At the PBE level, a neutral vacancy on the phosphorus sublattice (V(P)) in GaB3P4 (P-43m) (supercell of 32 atoms) (remark: doubtful: the moment doesn't fit the electron count, so bands are partly filled on this k-mesh) shows a net spin moment of the cell of 0.889 μB and a largest spin moment on one atom of 0.093 μB.
At the PBEsol level, carbon substituting for nitrogen (C(N)) (next to 3 Ge) in ordered Ge1.5Si1.5N4 (P-6) (sublattice concentration 1/16) (remark: doubtful) shows a net spin moment of the cell of 0.500 μB and a largest spin moment on one atom of 0.119 μB.
At the LAK level, a neutral vacancy on the germanium sublattice (V(Ge)) in ordered Sn0.5Ge0.5O2 (Cmmm) (supercell of 24 atoms) shows a net spin moment of the cell of 4 μB and a largest spin moment on one atom of 0.525 μB.
According to LDA, a neutral interstitial carbon atom (C(i)) in CrSiTe3 (R-3) (supercell of 30 atoms) has a net spin moment of the cell of 16 μB and a largest spin moment on one atom of 3.502 μB.
At the PBEsol level, a neutral gallium-on-antimony antisite defect (Ga(Sb)) (next to 1 Ga and 3 In) in CuPt-ordered In0.5Ga0.5Sb (supercell of 28 atoms) (remark: doubtful) shows a net spin moment of the cell of 0.158 μB and a largest spin moment on one atom of 0.032 μB.
At the r2SCAN level, carbon substituting for nitrogen (C(N)) (next to 3 Ge and 1 Si) in ordered Sn0.5Ge2Si0.5N4 (C2/m) (6.25% C doping) (remark: doubtful) shows a net spin moment of the cell of 0.942 μB.
According to PBEsol, a neutral vacancy on the cadmium sublattice (V(Cd)) (site 3 of 3) in Cd3Zn3S4Se2 (P3m1) (supercell of 36 atoms) (remark: doubtful) has a net spin moment of the cell of 0.218 μB and a largest spin moment on one atom of 0.031 μB.
At the B3LYP level, Y substituting for Hf (site 1 of 2) in Hf3ZrO8 (Pmm2) (1 in 6) (remark: doubtful) shows a net spin moment of the cell of 1 μB.